Simulation summary

- Im-3m Nb(110) on C2/m Y2Si2O7(110), fit 2: r2SCAN+rVV10 shortest nearest-neighbour distance across the interface 2.21 Å, interface dipole barrier 1.91 eV
- NbB$_{2}$(0001)/La$_{2}$O$_{2}$Se(0001) stack: r2SCAN+rVV10 with HSE06 band edges (remark: this method failed a lab check: a barrier's change between two metals on one substrate) Schottky barrier to the conduction band 0.659 eV, Schottky barrier to the valence band 2.60 eV
- La$_{2}$Zr$_{2}$O$_{7}$(110)/Cu$_{2}$GeSe$_{3}$(010): r2SCAN+rVV10 with HSE06 band edges valence band offset (La$_{2}$Zr$_{2}$O$_{7}$ relative to Cu$_{2}$GeSe$_{3}$) -2.44 eV, conduction band offset (La$_{2}$Zr$_{2}$O$_{7}$ relative to Cu$_{2}$GeSe$_{3}$) 2.62 eV
- I-42m Cu2CdSnS4(001) on Pm-3m BaSnO3(100): r2SCAN+rVV10 work of separation 0.823 J/m2, shortest nearest-neighbour distance across the interface 2.02 Å, interface dipole barrier -0.325 eV
- CoGe(100) on FeF$_{2}$(101): r2SCAN+rVV10 shortest nearest-neighbour distance across the interface 2.09 Å, interface dipole barrier 0.265 eV
- SnF$_{3}$(100)/Ca$_{4}$As$_{2}$O(001): r2SCAN+rVV10 with HSE06 band edges valence band offset (SnF$_{3}$ relative to Ca$_{4}$As$_{2}$O) -3.05 eV, conduction band offset (SnF$_{3}$ relative to Ca$_{4}$As$_{2}$O) -0.934 eV
- P42/nmc ZrO2(101) on I-42d ZnSnSb2(101): r2SCAN+rVV10 work of separation 0.590 J/m2, shortest nearest-neighbour distance across the interface 1.89 Å, interface dipole barrier -0.0562 eV
- LaB$_{6}$(111) on CoSi$_{2}$(111): r2SCAN+rVV10 work of separation 2.05 J/m2, shortest nearest-neighbour distance across the interface 2.04 Å, V$_{CPD}$ -1.28 eV
- BAs(110)/TeO$_{3}$(01-12): r2SCAN+rVV10 with HSE06 band edges valence band offset (BAs relative to TeO$_{3}$) 2.60 eV, conduction band offset (BAs relative to TeO$_{3}$) 1.20 eV
- CoSn(10-10) on Cu(100), coincidence cell 3: r2SCAN+rVV10 work of separation 2.99 J/m2, shortest nearest-neighbour distance across the interface 2.41 Å, V$_{CPD}$ -0.199 eV
- V$_{2}$AlC(0001) on Cr$_{2}$AlC(0001), coincidence cell 2: r2SCAN+rVV10 work of separation 6.00 J/m2, shortest nearest-neighbour distance across the interface 2.30 Å, V$_{CPD}$ 0.267 eV
- In0.625Al0.1875Ga0.1875As/In0.4375Al0.375Ga0.1875As0.5P0.5 on InP(001): HSE06 with spin–orbit coupling conduction band offset (In$_{0.4375}$Al$_{0.375}$Ga$_{0.1875}$As$_{0.5}$P$_{0.5}$ relative to In$_{0.625}$Al$_{0.1875}$Ga$_{0.1875}$As) 0.482 eV, valence band offset (In$_{0.625}$Al$_{0.1875}$Ga$_{0.1875}$As relative to In$_{0.4375}$Al$_{0.375}$Ga$_{0.1875}$As$_{0.5}$P$_{0.5}$) 0.219 eV, calculated energy gap of In$_{0.625}$Al$_{0.1875}$Ga$_{0.1875}$As 0.856 eV, calculated energy gap of In$_{0.4375}$Al$_{0.375}$Ga$_{0.1875}$As$_{0.5}$P$_{0.5}$ 1.56 eV